Calculated properties

tetragonal SbSn4Sr3 [I4/mcm] | DFT-PBEsol | D(E) averaged from about 0.4 eV below to about 0.4 eV above EF 0.488 states/eV per atom
tetragonal Pt9YZr2 [P4/mmm] | DFT-PBEsol | D(E) averaged from about 0.4 eV below to about 0.4 eV above EF 0.354 states/eV per atom
Pd4Ge [Cmmm], neutral Pd vacancy (next to 2 Ge and 9 Pd), 30-atom cell | DFT-HSE06 | D(E) averaged from about 0.4 eV below to about 0.4 eV above EF 0.309 states/eV per atom
triclinic IrO6PdSr2 [P-1], neutral interstitial Li atom, supercell of 30 atoms | DFT-r2SCAN | D(E) averaged from about 0.4 eV below to about 0.4 eV above EF 0.224 states/eV per atom | near-EF spin polarization -79.47 % | M_tot per cell 8 Bohr magnetons | max. atomic spin moment ms 1.171 Bohr magnetons